{"compound": "wurtzite ZnO with Li on 4.17% of the cation sites and compensating vacancies on 2.08% of the O sites", "system": "stress-free, one quasi-random Zn46Li2O47 cell", "method": "HSE06", "remark": "the same calculation in r2SCAN+rVV10 missed its lab check", "optical dielectric constant normal to the c-axis": 3.66, "electronic dielectric constant along [0001]": 3.70}
{"compound": "Sr and Si co-doped wurtzite GaN (25% and 25% of cation sites, respectively)", "system": "fully relaxed Ga24Sr12Si12N48 supercell, one special quasi-random structure", "method": "HSE06", "remark": "the same calculation in r2SCAN+rVV10 missed its lab check", "optical dielectric constant normal to the c-axis": 5.12, "electronic dielectric constant along [0001]": 5.15}
{"compound": "cation-deficient wurtzite ZnO with 4.17% of cation sites vacant to compensate Sc on 8.33% of cation sites", "system": "fully relaxed Zn42Sc4O48 supercell, one special quasi-random structure", "method": "r2SCAN", "remark": "the same calculation in r2SCAN+rVV10 missed its lab check", "optical dielectric constant normal to the c-axis": 4.08, "electronic dielectric constant along [0001]": 4.13}